Formula; Symmetry; Case; Functional; Remark; Result
amorphous In2O3; -; "O atom (bonded to 4 In; 2.80 Å from the defect) at an O vacancy holding two H (charge 0; as two H on metals; the missing O was bonded to 4 In; nearest metals In at 2.1 Å, In at 2.4 Å, In at 2.7 Å, In at 2.8 Å and In at 3.5 Å)"; LAK on r2SCAN geometries; "such values missed their lab check; a learned potential made the glass; includes a lasting rearrangement of the glass"; electric quadrupole coupling constant C_Q of the O-17 nucleus -2.28 MHz
gas-phase transition state leading from Co(CH2CHCH2)(CO)2 and NH3 to the oxidative-addition product CoH(CH2CHCH2)(NH2)(CO)2; -; reaction path with spin multiplicity 1; ωB97X-D3(BJ); -; "length of the N-H bond being cleaved 1.66 Å; N-H Mayer bond order (breaking bond) 0.30; length of the forming Co–N bond 1.97 Å; Mayer's bond order for the nascent cobalt-nitrogen bond 0.72; length of the forming Co–H bond 1.45 Å; Mayer's bond order for the nascent cobalt-hydrogen bond 0.61"
single N adatom on clean AlN(10-10); -; -; HSE06+D3(BJ)//r2SCAN+rVV10; not checked against measurements; E_ads (vs. isolated atom, negative = bound) -2.634 eV
the reaction NH2NH* → NHNH* + H* on Mo(321); -; -; rev-vdW-DF2; this method missed its lab check; activation energy from the adsorbed reactant 0.80 eV
wurtzite GaN; P63mc; B on Ga's site next to a vacancy of Ga, charge -2, spin 1/2, about C1 symmetry, nucleus: Ga with 4 N at 1.93 to 1.99 Å, 4.36 Å from the atom with the most spin; r2SCAN on HSE06 geometries; -; "⁶⁹Ga quadrupolar coupling constant C_Q 7.42 MHz; net unpaired spin inside the atomic Voronoi polyhedron 0.012 electrons"
NH2/OH/NH-terminated amorphous Si2N2O (1.7, 3.4 and 3.4 groups/nm², respectively); -; reaction O-H* + SiHCl3 → O-SiHCl2* + HCl, A = 1.18 nm², P = 10 Pa; transition-state theory on r2SCAN+rVV10; "this method missed its lab check on sticking probabilities; its edge-sharing tetrahedra may be unusually reactive; one patch of a glass that a learned potential made; the slab has a lower form"; log10 of the probability of reaction per gas-surface collision at 250 °C -3.7
dimerized Si0.5Ge0.5(100) with OH at the Si end and H at the Ge end of each dimer, on alternating sides of the row; -; etch step (*Ge)(*GeH)(*Si)Si(OH) + H2O(g) + H2O(g) → (*Ge)(*Si)Si(OH)2 + *GeH2 + H2O(g) (H2O breaking the Si-Ge dimer bond, with a second H2O as the proton's relay), target Si bound before the step to O at 1.66 Å, another Si at 2.36 Å and two Ge neighbours at 2.40 and 2.46 Å, 2.46 Å bond severed, in-plane cell area 1.22 nm²; HSE06-D3(BJ)//r2SCAN+rVV10; "r2SCAN+rVV10 missed its lab check on barriers; a higher saddle may lie on the way; one random arrangement of the alloy"; "E(TS) − E(adsorbed reactants) 1.12 eV; relative TS energy (separated reactants = 0) -0.08 eV; transition-state energy relative to the adsorbed products 1.47 eV"
bare TiN(100) surface; -; reaction InCp → In* + C5H5* (InCp = (cyclopentadienyl)indium), A = 1.16 nm² per cell; r2SCAN+rVV10; "this method missed its lab check on barriers; a lower path may exist"; E_TS − E(separated reactants) -0.39 eV
bare Rh(111) surface; -; ordered monolayer of the thiol C8H18S (R-SH → RS* + ½ H2, R = octyl), surface density 4.02 molecules per nm², 1 in each cell; rev-vdW-DF2; "this kind of calculation missed its lab check; such changes were mostly too negative"; change in work function after coating (Δφ) -1.63 eV
zinc-blende gallium monoarsenide; F-43m; Ga-site Gd, neutral point defects, number density 1·10²⁰ cm⁻³; r2SCAN + T-matrix and Boltzmann transport; this method missed its lab check; "mean phonon-defect scattering rate at 0.5 THz (mass perturbation only) 0.019 ns⁻¹; mean phonon-defect scattering rate at 1 THz (mass perturbation only) 0.46 ns⁻¹; mean phonon-defect scattering rate at 1.5 THz (mass perturbation only) 6.8 ns⁻¹; mean phonon-defect scattering rate at 2 THz (mass perturbation only) 47 ns⁻¹; mean phonon-defect scattering rate at 3 THz (mass perturbation only) 19 ns⁻¹; mean phonon-defect scattering rate at 4 THz (mass perturbation only) 5.5 ns⁻¹"
one Sb atom on free-standing monolayer 1H-WSe2 with two neighbouring empty Se columns; -; -; r2SCAN+rVV10; this method missed its lab check; "maximum binding energy over all sites, relative to the free atom (positive = bound) 3.23 eV; transition-state energy for penetration relative to the free atom -1.62 eV; formation energy at the most stable site, referenced to bulk Sb -0.44 eV; E_f of the penetration transition state (μ_Sb = bulk Sb) 1.17 eV; energy of the most strongly bound site measured from the adatom state on the pristine sheet -2.98 eV; energy at the through-sheet saddle point with respect to an adatom on the defect-free sheet -1.37 eV"
Ru at the Σ9 (111)/(-1-15)[1-10] asymmetric tilt grain boundary in fcc Cu; -; one solute atom per 1.00 nm²; r2SCAN meta-GGA; only its sign was checked against measurements; "Rice-Wang change in work of separation per solute atom, solute left in its as-cleaved position (negative if embrittling) 0.47 eV; change in work of separation per unit area (solute left in its as-cleaved position) 0.08 J m⁻²"
amorphous Si3N4 film surface with NH2 and NH site densities of 4.3 and 4.3 nm⁻², respectively; -; "reaction N-H* + MoOF4 → N-MoOF3* + HF at a full inhibitor layer of acetic acid (bound by AcOH + NH2* → C2H3O2* + NH3; 4.3 per nm²), less one molecule per cell,, A = 1.16 nm² per cell"; rev-vdW-DF2//r2SCAN+rVV10; "not checked against measurements; its edge-sharing tetrahedra may be unusually reactive; one patch of a glass that a learned potential made; the slab has a lower form"; "E_TS − E(separated reactants) 0.09 eV; E_TS − E_IS, with the adsorbed state as initial state (IS) 1.15 eV; ΔE_TS = E_TS(with inhibitor) − E_TS(without inhibitor), best site on each surface 0.68 eV; ΔE_r for forming the adsorbed products from the non-interacting reactants -0.62 eV; reaction energy from the separated reactants to the separated products -0.09 eV"
amorphous SiN:H containing 20 at.% hydrogen (modeled as Si44N62H26); -; reaction Si-H + CH3OH → Si-OCH3 + H2 of one molecule with one Si-H bond, single site chosen for low TS energy, bond length: 1.48 Å, attacked Si coordination: 1 H + 3 N, leaving H coordination: 1 Si; r2SCAN+rVV10; "this method missed its lab check on reaction energies; the glass is a bond-switching model"; "reaction free energy ΔG (T = 25 °C, p = 1 bar for each gas, byproduct desorbed into the gas) -1.44 eV; reaction free energy ΔG (T = 400 °C, p = 1 bar for each gas, byproduct desorbed into the gas) -1.30 eV; reaction free energy ΔG (T = 900 °C, p = 1 bar for each gas, byproduct desorbed into the gas) -1.16 eV"
gas-phase electron-impact dissociative ionization BI + e⁻ → I⁺ + B + 2e⁻; -; -; r2SCAN-D4//ωB97X-D3(BJ); not checked against measurements; thermochemical threshold E_th(0 K) 13.86 eV
diffusion of the Al vacancy along the Σ5 (310)[001] symmetric tilt grain boundary in CsCl-type RuAl; -; -; DFT (PBEsol); "not checked against measurements; not relaxed in its magnetic state"; defect segregation energy, E_seg, from the RuAl bulk to the boundary (negative for attraction) -1.12 eV
a shorted capacitor of wurtzite AlN (0001) between Pd(110) electrodes; -; 8 cation planes thick, fcc Pd strained to fit the film, abrupt single-domain model; PBEsol on r2SCAN+rVV10 geometries; not checked against measurements; out-of-plane electric field in the film (negative when opposite to the polarization) -4.7 MV/cm
amorphous In-Ga-Zn oxide (In:Ga:Zn = 2:2:1); -; "Ga atom (neighbours O at 1.82, 1.82, 1.85 and 1.96 Å; nearest metal Ga at 3.17 Å), defect-free, quenched sample 5"; HSE06 ΔSCF on r2SCAN geometries; "not checked against measurements; a learned potential made the glass"; Ga 2p XPS binding energy shift vs. the mean over Ga atoms in the defect-free film -0.13 eV
aqueous Ge–O cleavage of Ge(OH)3-OH by the HF/H3O⁺ pair; -; with 3 extra water molecules treated explicitly, 1 mol L⁻¹ preassembled etchant, via an associative pathway; r2SCAN-D4/SMD//B3LYP-D4; "this method missed its lab check; the change with temperature is unreliable"; log10 of the per-bond transition state theory rate in s⁻¹ at 80 °C with 1 M preformed etchant complex 6.8
Si2H6 adsorbed on the α-quartz SiO2 (0001) surface (9.7 geminal silanols nm⁻²); -; molecularly adsorbed at 0.70 per nm²; rev-vdW-DF2//r2SCAN+rVV10; the same calculation in r2SCAN+rVV10 missed its lab check; E_ads (negative for stable adsorption) -0.27 eV
perovskite compound SrGeO3; -; I4/mcm, stress-free, axes a_pc ≤ b_pc ≤ c_pc; DFT (PBEsol); its symmetry isn't settled; "lattice constant a 3.795 Å; cell parameter along the b axis 3.795 Å; c-axis lattice constant 3.829 Å; V_cell/Z 55.14 Å3"
epsilon-NiIn; -; -; r2SCAN meta-GGA; not checked against measurements; "ballistic-limit conductance per cross-sectional area, current crossing the (0001) plane 0.916 ×10¹⁵ S/m²; ballistic-limit conductance per cross-sectional area, current crossing the (10-10) plane 0.325 ×10¹⁵ S/m²; ballistic-limit conductance per cross-sectional area, current crossing the (11-20) plane 0.327 ×10¹⁵ S/m²; ballistic-limit conductance per cross-sectional area, current crossing the (10-11) plane 0.710 ×10¹⁵ S/m²; mean ballistic G/A, averaged over all planes 0.564 ×10¹⁵ S/m²"
amorphous In-Ga-Zn oxide (In:Ga:Zn = 1:1:2); -; "O atom (bonded to 1 In, 1 Ga and 1 Zn; 3.45 Å from the defect) at interstitial H (charge +1; as a hydroxyl; nearest metals Zn at 2.3 Å, Zn at 2.5 Å, Ga at 2.5 Å, In at 2.9 Å and Ga at 3.0 Å)"; r2SCAN meta-GGA; "not checked against measurements; a learned potential made the glass; without the cell's charged background, about 0.2 eV higher per unit of positive charge; with the core hole its sign may differ"; "initial-state O 1s core-level shift (CLS) from the mean O binding energy in the defect-free film -0.30 eV; O 1s binding energy shift in the initial-state approximation, relative to the same atom without the defect 0.18 eV"
gas-phase reaction Zr(CH3)2Cp2 → Zr(CH3)Cp2 + CH3; -; -; PBE0-D3(BJ); not checked against measurements; "heat of reaction, ΔH, at 298 K 251.1 kJ/mol; reaction entropy at 298 K and 1 bar 173 J/(mol K)"